Simulation summary

crystal & space group & case & method & remark & result \\
\hline
amorphous InGaZnO$_{4}$ slab bearing 6.9 OH per square nanometer of surface & - & band of the bend of OH bonded to two Zn (mixed with the bend of OH bonded to Ga and In; the lower in wavenumber of 2 such; one mode per cell) at the reacting site after the step O-H* + O-WF5* → (O)2WF4* + HF (earlier: WF6 binds at O-H and loses F as HF), A$_{cell}$ = 1.2 nm² & rev-vdW-DF2 & not checked against measurements; one small patch, and a learned potential made the glass; the product may have lower forms & integrated IR absorption intensity per cell, polarised along the surface normal 0.0 km/mol \\
Ga3AlP4 & P-43m & K on Ga's site, an ordered alloy & r2SCAN with HSE06 band edges & - & ZPL position for hole capture by a center of charge -2 1.29 eV; reorganisation energy λ for hole capture by a centre of charge -2 0.19 eV; mean phonon energy of the q → q + 1 hole-capture transition with q = -2 29 meV; classical barrier height E$_{b}$ for nonradiative h⁺ capture at q = -2 1.54 eV; emission bandwidth at 300 K for hole capture by a center of charge -2 0.25 eV \\
transition state in the aqueous cleavage of the Sn-O bond of Sn(OH)3-OIn(OH)2(H2O) (a cluster model of an oxide of In, Ga, Zn or Sn, such as IGZO or ITO) by acid hydrolysis with H3O⁺ & - & 3 further explicit waters, etchant at 1 mol/L, hydrolysis; at this point: Sn-O breaks and H transfer & ωB97M-V/SMD//B3LYP-D4 & - & WBI(Sn–O_leaving) 0.05; IAO charge on the central Sn atom 1.99 e; IAO partial charge of the leaving oxygen atom -0.88 e \\
an adlayer of cod on Ir(100) & - & 1.19 nm² cell, cod: 1,5-cyclooctadiene & rev-vdW-DF2 & - & work function of the adsorbate-covered surface at 0.8 per nm² 4.75 eV; q$_{Bader}$ per adsorbate (average, 0.8 nm⁻²) -0.12 e; work function of the adsorbate-covered surface at 1.7 per nm² 4.20 eV; q$_{Bader}$ per adsorbate (average, 1.7 nm⁻²) -0.23 e; work function of the adsorbate-covered surface at 3.4 per nm² 4.44 eV; q$_{Bader}$ per adsorbate (average, 3.4 nm⁻²) -0.15 e \\
a free-standing (110) film of 10 cation layers cut from zinc blende (F-43m) ZnO & - & indexed on a 4.5 × 4.5 × 4.5 Å cell, 2×2 cell, with 3 HF taken up on each face per 58 Å² cell & PBEsol on r2SCAN+rVV10 geometries & not checked against measurements; sensitive to the arrangement of H & magnitude of the vacuum-level offset between the two faces 0.00 eV \\
bare GaAs(110) & - & etch step PF3(g) → F (on 1 Ga) + PF2 (on 1 As) (PF3 breaking its P-F bond), 1.35 nm² cell & r2SCAN+rVV10 & - & zero-point energy term ΔZPE in the reaction barrier from the adsorbed state -0.04 eV; ΔE$_{ZPE}$ of the transition state vs. separated reactants 0.00 eV; zero-point energy correction to the adsorption energy prior to reaction 0.03 eV; ZPE correction to the reaction energy (separated reactants → product) 0.00 eV \\
Ti(CH3CH(CH3)O)4 adsorbed on Si-terminated C54-TiSi2(111) precovered with 7.7 CH3 per nm² & - & 1.82 nm² cell & rev-vdW-DF2 & this method missed its lab check on clean surfaces; the surface itself rearranges; an adsorbed state may be short-lived & adsorbate binding energy (negative = attractive) -0.81 eV \\
gas-phase protolysis TaH2Cp2(OH) + H2O → TaHCp2(OH)2 + H2 & - & - & transition-state theory with Eckart tunneling on r2SCAN-D4//ωB97X-D3(BJ) & the same calculation in ωB97M-V missed its lab check on rates; part of the path wasn't followed, so the barrier may be higher & log10 of the high-pressure-limit rate constant (cm³ molecule⁻¹ s⁻¹) at 100 °C -23.1; log10 of the high-pressure-limit rate constant (cm³ molecule⁻¹ s⁻¹) at 200 °C -21.1; log10 of the high-pressure-limit rate constant (cm³ molecule⁻¹ s⁻¹) at 300 °C -19.7; log10 of the high-pressure-limit rate constant (cm³ molecule⁻¹ s⁻¹) at 400 °C -18.7 \\
a-In–Ga–Zn–O with cation ratio In:Ga:Zn = 5:1:3 & - & O atom (of a hydroxyl; neighbours Zn at 2.10 Å (which has 5 O), In at 2.16 Å (6 O), In at 2.23 Å (5 O); H at 0.977 Å; 0.98 Å from the defect) at interstitial H (charge +1; as a hydroxyl; nearest metals Zn at 2.4 Å, Zn at 2.5 Å, Zn at 2.5 Å, In at 2.6 Å and In at 2.7 Å) & DFT (r2SCAN) & such values missed their lab check; a learned potential made the glass; the structure isn't a minimum in HSE06; includes a lasting rearrangement of the glass & NQCC C_Q for ¹⁷O -6.02 MHz; quadrupolar asymmetry 0.29 \\
amorphous HfO$_{2}$ film on a monolayer of WS$_{2}$ & - & Hf atom (bonded to 1 F at 1.91 Å and 6 O at 2.00 to 2.70 Å; bonded to the added F; 3.2 Å into the amorphous HfO2 from the interface) at an O dangling bond (backed by one Hf) with F in place of the O (charge 0; 1.5 Å into the amorphous HfO2 from the interface) in a stack & r2SCAN ΔSCF on HSE06+D3(BJ) geometries & atoms' shifts narrowly missed their lab check; one small model of the interface; the frozen core made Hf's shifts 21% too large in test molecules & Hf 4f binding energy shift with respect to the same atom without the defect 0.33 eV \\
a-In–Ga–Zn–O with cation ratio In:Ga:Zn = 1:2:1 & - & Ga atom (with a share of the trapped electrons; neighbours O at 1.91, 1.91 and 1.95 Å; nearest metal Ga at 2.48 Å; 1.52 Å from the defect) at an O vacancy (charge 0; the missing O was bonded to 1 In and 2 Ga; nearest metals Ga at 1.5 Å, Ga at 1.8 Å, In at 2.9 Å, In at 2.9 Å and Zn at 3.2 Å) & HSE06 ΔSCF on r2SCAN geometries & not checked against measurements; a learned potential made the glass & Ga 2p binding energy relative to the average for gallium in the defect-free film -0.54 eV \\
gas-phase Ti(CH$_{3}$)$_{2}$I$_{2}$···Al(CH$_{3}$)$_{3}$ adduct formed prior to ligand exchange to Ti(CH$_{3}$)$_{3}$I and Al(CH$_{3}$)$_{2}$I & - & spin-zero state & r2SCAN-D4//ωB97X-D3(BJ) & not checked against measurements & ΔH_298 with respect to the isolated reactants -24.7 kJ mol⁻¹ \\